Simulation summary

MgBe2N2 (I4/mcm, No. 140), (112) surface by r2SCAN+rVV10 (remark: perhaps lowered by a distortion) → γ_surf 0.86 J/m2
Ac2Ga2Te (R-3m, No. 166), (10-11) surface by r2SCAN+rVV10 → γ_surf 1.11 J/m2
AlTaO4 (aluminum tantalate) (C2/m, No. 12), (001) surface by DFT (r2SCAN) → γ_surf 0.94 J/m2
HfCu (Cmcm, No. 63), (111) surface by r2SCAN+rVV10 → γ_surf 2.05 J/m2
BaAg2SnS4 (I222, No. 23), (010) surface by r2SCAN+rVV10 → γ_surf 0.44 J/m2
Ba2InTaO6 (barium indium tantalate) (Fm-3m, No. 225), (110) surface by DFT (r2SCAN) → γ_surf 1.44 J/m2
ErCrTeO6 (P-31c, No. 163), (10-12) surface by r2SCAN+U → γ_surf 1.37 J/m2
Mn5Co6As (Cmmm, No. 65), (132) surface by DFT (r2SCAN) → γ_surf 2.24 J/m2
ZrTi2 (P6/mmm), (11-20) surface by DFT (r2SCAN) → γ_surf 1.93 J/m2
Mg2Ge2AsP3 (C2), (111) surface by DFT (r2SCAN) (remark: may be polar) → γ_surf 0.91 J/m2
Ag5Te4 (I4/m, No. 87), (310) surface by r2SCAN+rVV10 → γ_surf 0.44 J/m2
orthorhombic calcium fluoride, (010) surface by DFT (r2SCAN) → γ_surf 0.74 J/m2 [lab value: CaF2 (Fm-3m): surface energy 0.45 J/m² (experimental)]